At the r²SCAN level, the 24 In atoms in a-InGaZnO<sub>4</sub> at a low density of 5.53 g/cm³ (melt-quench model no. 3, without defects) (remark: not checked against measurements; a learned potential made the glass) shows an initial-state contribution to the indium 1s binding-energy shift, averaged over the 9 atoms bonded to 5 O and referenced to the average of all indium atoms of 0.02 eV and an initial-state contribution to the indium 1s binding-energy shift, averaged over the 13 atoms bonded to 6 O and referenced to the average of all indium atoms of -0.07 eV.